| compound | space group | system | method | remark | result |
|---|---|---|---|---|---|
| B-Nb2O5 | C2/c | Ce on Nb's site | r2SCAN | - | net atomic charge of Ce from Bader analysis, defect charge state +3 2.47 e; net atomic charge of Ce from Bader analysis, defect charge state +2 2.47 e; net atomic charge of Ce from Bader analysis, defect charge state -1 2.46 e; net atomic charge of Ce from Bader analysis, defect charge state -2 2.33 e |
| organosilicate glass (SiCOH) with one methyl group to three Si (modelled as Si30C10O55H30) | - | reaction Si-O + H2S → Si-SH + H-O of one molecule with one Si-O bond, at one 1.62 Å bond picked for a low transition state, with the attacked Si bonded to 4 O, and the leaving O to 2 Si at an angle of 122° to the bond | r2SCAN+rVV10 | barely checked against measurements; the glass is a bond-switching model; probably about 0.2 eV too low, to judge by coupled cluster on molecules | transition-state energy relative to the gas-phase molecule and pristine glass 1.15 eV; E_TS − E(lowest state of the molecule beside the bond) 1.58 eV |
| monoclinic hafnium dioxide | P21/c, no. 14 | copper–calcium complex (Cu(i)–Ca(Hf)), in its lowest form at each charge | DD-r2SCAN | not checked against measurements | relaxation volume of the defect with charge +1, electron chemical potential at the VBM 12.3 Å³; relaxation volume (charge state +1, electron reservoir at the CBM) 13.6 Å³; ∂E^f/∂ε_biax, (001) plane, tensile ε > 0, q = +1, E_F = VBM -219 meV/%; dE_f/dε (uniaxial stress ∥ [100], tensile ε > 0, q = +1, E_F = E_VBM) -122 meV/% |
| unsupported (001) nanosheet comprising 6 cationic layers of orthorhombic Pca21-Hf0.5Zr0.5O2 | - | polar axis c, Hf and Zr in alternate planes, 1×2 cell, with 2 × (OH⁻ added on the positive face and H⁺ added on the negative face), doped with 1 Ta for Hf and 1 N for O per 53 Å² cell, dopants in the outermost cation layer at the polarization's positive face | PBEsol on r2SCAN+rVV10 geometries | the same calculation in r2SCAN+rVV10 missed its lab check; includes a lasting rearrangement of the host | dopant segregation energy referenced to the mid-film site, negative when segregation is favored -1.253 eV per Ta |
| a-Ga-Zn-O (cation ratio Ga:Zn = 1:1) | - | O atom (bonded to 1 Ga and 3 Zn; 3.16 Å from the defect) at interstitial H (charge +1; as a hydroxyl; nearest metals Zn at 2.5 Å, Ga at 2.5 Å, Ga at 2.5 Å, Ga at 2.6 Å and Zn at 2.8 Å) | HSE06 on r2SCAN geometries | such values missed their lab check; a learned potential made the glass; includes a lasting rearrangement of the glass; the sign means little, as η is near 1 | nuclear quadrupole coupling constant C_Q of ¹⁷O -3.47 MHz |
| MgO (magnesia) | Fm-3m, no. 225 | Mg primary knock-on atom (PKA), bonded to 6 O, 184-atom cell at 0 K, kicked along [-1 0.09 0.76], 37° from pointing at a bonded neighbour, on a line that passes 0.5 Å from the Mg atom 2.9 Å ahead, one trajectory after a recoil of 74 eV | r2SCAN molecular dynamics | - | distance of the primary knock-on atom (PKA) from its initial position at 3.25 fs 0.78 angstrom; distance of the primary knock-on atom (PKA) from its initial position at 4.67 fs 1.11 angstrom; distance of the primary knock-on atom (PKA) from its initial position at 7.14 fs 1.63 angstrom; distance of the primary knock-on atom (PKA) from its initial position at 10.48 fs 2.18 angstrom; distance of the primary knock-on atom (PKA) from its initial position at 15.55 fs 2.46 angstrom; distance of the primary knock-on atom (PKA) from its initial position at 22.49 fs 2.63 angstrom |
| zinc-blende gallium(III) phosphide | F-43m, no. 216 | germanium at an interstitial site (Ge(i)), in the lowest form on its migration path | DD-r2SCAN | a rival form or path lies close; not checked against measurements | relaxation volume in charge state 0 26.3 Å³ |
| isolated F adatom on Os(0001) | - | - | r2SCAN+rVV10 | - | adatom–Os bond length (shortest) at the lowest-barrier diffusion transition state 2.05 angstrom; adatom height at the transition state of the easiest hop, relative to the clean surface's outermost atom 1.80 angstrom; Bader partial charge at the lowest-barrier hop's transition state -0.65 e; absolute value of the Hirshfeld-projected spin moment on the adatom, easiest-hop TS 0.00 Bohr magnetons |
| zinc-blende indium(III) phosphide | F-43m, no. 216 | bismuth at the indium position (Bi(In)), charge 0, atom: In with 4 P at 2.54 to 2.56 Å, 4.2 Å from the defect | r2SCAN | - | ground-state Bader charge of In 0.82 e; Bader charge difference Δq of In (defective minus pristine crystal) 0.00 e |
| HfN | Fm-3m | free-standing 0.39 nm thick (111) film, 3 atomic layers, both faces Hf-terminated, 300 K, current along [1-21] | PBEsol on rescaled r2SCAN geometries | not checked against measurements | width-normalised ballistic conductance for a chemical potential shift of -0.2 eV 8.51 G₀/nm; width-normalised ballistic conductance for a chemical potential shift of -0.1 eV 7.67 G₀/nm; width-normalised ballistic conductance for a chemical potential shift of +0.1 eV 6.58 G₀/nm; width-normalised ballistic conductance for a chemical potential shift of +0.2 eV 5.41 G₀/nm |
| the reactant complex of the gas-phase protolysis Zr(OH)3Cl + H2O → Zr(OH)4 + HCl | - | singlet | ωB97X-D3(BJ) | - | r_Zr–Cl (bond cleaved in the reaction) 2.42 angstrom; Zr-Cl Mayer bond order (bond broken by the reaction) 0.86; r_H–O (bond cleaved in the reaction) 0.97 angstrom; H-O Mayer bond order (bond broken by the reaction) 0.95; separation of the zirconium and oxygen atoms between which the reaction forms a bond 2.43 angstrom; zirconium-oxygen bond order from Mayer analysis for the bond that the reaction forms 0.30 |
| ZnTe (zinc telluride) | F-43m, no. 216 | antimony at the zinc position (Sb(Zn)), net spin 1 μB at charge +2 and 0 μB at charge +1 | HSE06 | such barriers missed their lab check, and real ones can be far lower | E_b,p (classical, CC diagram, q = +1 before capture) 0.01 eV; Marcus barrier for hole capture in charge state +1 0.01 eV |